Simulation summary

Crystal, Case, Theory, Remark, Electronic reaction energy ΔE_r [eV], "Gibbs reaction energy at 200 °C, all gases at 1 bar each [eV]", "Gibbs reaction energy at 300 °C, all gases at 1 bar each [eV]", "Gibbs reaction energy at 400 °C, all gases at 1 bar each [eV]"
the reaction MoF5(g) + 5 SiH(CH3)3(g) → Mo(s) + 5 SiF(CH3)3(g) + 5/2 H2(g), -, r²SCAN+rVV10//rev-vdW-DF2, "this method missed its lab check, putting depositions too far uphill", -6.50, -7.12, -7.24, -7.36
reaction 5/2 AlH3(N(CH3)3)(g) + 1/2 [RuF5]2(g) → Ru(s) + 5/2 AlHF2(g) + 5/2 N(CH3)3(g) + 5/2 H2(g), -, RPBE//rev-vdW-DF2, "this method missed its lab check, putting depositions too far uphill", -9.26, -12.55, -13.17, -13.80
reaction Rh(EtCp)(cod)(g) + 15 HCOOH(g) → Rh(s) + 30 CO(g) + 51/2 H2(g), "cod: 1,5-cyclooctadiene", RPBE//rev-vdW-DF2, "this method missed its lab check, putting depositions too far uphill", 32.16, -0.85, -6.34, -11.87